Simulation summary

Within r2SCAN, Sr<sub>2</sub>Cu<sub>3</sub>GaAl<sub>4</sub> [#115] is found to have an ε′(633 nm) of -6.0 and an imaginary relative permittivity (2nk) at 633 nm of 18.